First-principles data

At the PBE+D3(BJ) level, neutral antisite S on the Se sublattice in TaWS3Se (P3m1, trigonal) (supercell size: 24 atoms, reference: pure elements) shows a defect formation energy of -0.55 eV. At the PBE level, neutral antisite Zn on the Cd sublattice (site 2 of 2) in Cd2Zn3S4Se (Cm, monoclinic) (supercell size: 30 atoms, reference: pure elements) shows a defect formation energy of -0.42 eV. According to LDA, neutral antisite Nb on the Al sublattice (next to 8 Al, 1 Nb and 3 Ta) in ordered Ta0.5Nb0.5Al3 (C2/m, monoclinic) (supercell size: 24 atoms, reference: pure elements) (remark: doubtful: it includes the strain energy of another functional's geometry) has a defect formation energy of 1.57 eV. According to PET-OMat-S (machine-learned potential), a neutral missing As atom (site 1 of 4) in Ga3PAs2 (P3m1, trigonal) (supercell size: 36 atoms, reference: pure elements) has a defect formation energy of 2.75 eV. According to PBE, neutral antisite Sb on the Te sublattice (next to 4 Bi and 2 Sb) in a sheet of BiSbTe3 (supercell size: 20 atoms, reference: pure elements) (remark: doubtful: it includes the strain energy of another functional's geometry) has a defect formation energy of 1.24 eV. At the PBEsol level, a neutral missing In atom in LiIn (Pm-3m, cubic) (32-atom host supercell, In-rich regime) (remark: doubtful: it includes the strain energy of another functional's geometry) shows a defect formation energy of 0.99 eV. At the PW91 level, a neutral Mo vacancy in WMoB4 (R3m) (24-atom cell, from the pure elements) (remark: doubtful: it includes the strain energy of another functional's geometry) shows a defect formation energy of 2.55 eV. According to SevenNet-l3i5 (machine-learned potential), neutral antisite Al on the Sc sublattice in In2ScAlO4 (P-3m1, trigonal) (supercell size: 32 atoms, reference: pure elements) has a defect formation energy of 1.15 eV. According to PBEsol, a neutral missing Ge atom in ordered Si0.5Ge0.5 (R-3m, rhombohedral) (64-atom host supercell, Si-rich regime) (remark: doubtful) has a defect formation energy of 3.09 eV. At the PBE level, a neutral missing N atom (site 4 of 7) in Sc4In2AlN7 (R3m, rhombohedral) (supercell size: 42 atoms, reference: pure elements) shows a defect formation energy of 3.78 eV. At the r2SCAN level, a neutral Y-on-La antisite in LaYAl2O6 (R32) (40-atom cell, from the pure elements) shows a defect formation energy of -0.05 eV. According to MACE-MPA-0+D3(BJ) (machine-learned potential), neutral antisite In on the Se sublattice in β-indium monoselenide (P63/mmc, hexagonal) (32-atom host supercell, Se-rich regime) has a defect formation energy of 3.15 eV.